{"compound": "an extra Sn atom in hydrogenated amorphous silicon nitride (SiN:H) with 20% H", "system": "charge +4, Fermi level at mid-gap, mean over cells' lowest sites", "method": "PBEsol on r²SCAN geometries", "remark": "not checked against measurements; the glass is a bond-switching model; the guest binds to a flaw of the glass in some cells", "E_sol (ref. bulk Sn) [eV]": 7.17, "solution energy with a gas-phase Sn atom as reference [eV]": 3.60}
{"compound": "amorphous SiO2", "system": "one H2 molecule, at one cell's lowest site, centred 3.03 Å from the nearest atom of the undisturbed glass, closest contact H to O 2.74 Å", "method": "PBE0-D3(BJ) on r²SCAN+rVV10 geometries", "remark": "not checked against measurements; a learned potential made the glass", "energy of solution from the gas phase (negative if energetically favourable) [eV]": -0.15}
{"compound": "added Al atom in a-SiN:H (H content 20 at.%)", "system": "charge +3, Fermi level at mid-gap, mean over cells' lowest sites", "method": "PBEsol on r²SCAN geometries", "remark": "not checked against measurements; the glass is a bond-switching model; the guest binds to a flaw of the glass in some cells", "E_sol (ref. bulk Al) [eV]": 2.42, "solution energy with a gas-phase Al atom as reference [eV]": -1.39}
{"compound": "amorphous Si₃₆F₈O₆₈ representing fluorosilicate glass (SiOF) with 7 at.% F", "system": "one Cl2 molecule, at one cell's lowest site, centred 3.38 Å from the nearest atom of the undisturbed glass, closest contact Cl to F 2.82 Å", "method": "r²SCAN on r²SCAN+rVV10 geometries", "remark": "not checked against measurements; the glass is a bond-switching model", "energy of solution from the gas phase (negative if energetically favourable) [eV]": -0.21}
{"compound": "an extra Ir atom in amorphous SiO2", "system": "charge +1, Fermi level at mid-gap, mean over cells' lowest sites", "method": "HSE06 on r²SCAN geometries", "remark": "not checked against measurements; a learned potential made the glass", "solution energy with a gas-phase Ir atom as reference [eV]": -1.39}
{"compound": "an extra Mn atom in amorphous SiO2", "system": "charge +1, Fermi level at mid-gap, mean over cells' lowest sites", "method": "PBEsol on r²SCAN geometries", "remark": "not checked against measurements; a learned potential made the glass", "E_sol (ref. bulk Mn) [eV]": 3.37, "solution energy with a gas-phase Mn atom as reference [eV]": -1.18}
{"compound": "MoSi2", "space_group": "I4/mmm", "system": "Sn on Si's site, rich limits set by the pure elements or spontaneous vacancies, ignoring other compounds", "method": "PBEsol on r²SCAN geometries", "remark": "not checked against measurements; may not be converged with the cell's size", "solution energy of Sn under Mo-rich conditions, relative to bulk Sn [eV]": 1.20, "solution energy of Sn under Si-rich conditions, relative to bulk Sn [eV]": 2.10}
{"compound": "Al₂Cu", "space_group": "I4/mcm", "system": "Mo_{Al} defect, rich limits set by the pure elements or spontaneous vacancies, ignoring other compounds", "method": "RPBE on r²SCAN geometries", "remark": "not checked against measurements", "solution energy of Mo under Cu-rich conditions, relative to bulk Mo [eV]": 0.62, "solution energy of Mo under Al-rich conditions, relative to bulk Mo [eV]": 0.85}
{"compound": "non-crystalline SiOCN with 11 atom % H (represented by Si₄₀O₄₀N₁₈C₁₀H₁₄)", "system": "one Xe atom, at one cell's lowest site, centred 2.91 Å from the nearest atom of the undisturbed glass, closest contact Xe to H 2.91 Å", "method": "rev-vdW-DF2 on r²SCAN+rVV10 geometries", "remark": "not checked against measurements; the glass is a bond-switching model", "energy of solution from the gas phase (negative if energetically favourable) [eV]": -0.38}
{"compound": "interstitial Ba solute atom in hydrogenated amorphous silicon carbonitride SiCN:H (39% H)", "system": "charge 0, mean over cells' lowest sites", "method": "PBEsol on r²SCAN geometries", "remark": "not checked against measurements; the glass is a bond-switching model", "E_sol (ref. bulk Ba) [eV]": -0.96, "solution energy with a gas-phase Ba atom as reference [eV]": -3.08}
{"compound": "AlRu", "space_group": "Pm3̄m", "system": "Ta_{Al} defect, rich limits set by the pure elements or spontaneous vacancies, ignoring other compounds", "method": "RPBE on r²SCAN geometries", "remark": "not checked against measurements", "solution energy of Ta under Ru-rich conditions, relative to bulk Ta [eV]": -1.73, "solution energy of Ta under Al-rich conditions, relative to bulk Ta [eV]": -0.46}
{"compound": "added Ca atom in a-SiN:H (H content 20 at.%)", "system": "charge +2, Fermi level at mid-gap, mean over cells' lowest sites", "method": "r²SCAN+rVV10 on r²SCAN geometries", "remark": "not checked against measurements; the glass is a bond-switching model; the guest binds to a flaw of the glass in some cells", "E_sol (ref. bulk Ca) [eV]": -1.75, "solution energy with a gas-phase Ca atom as reference [eV]": -3.98}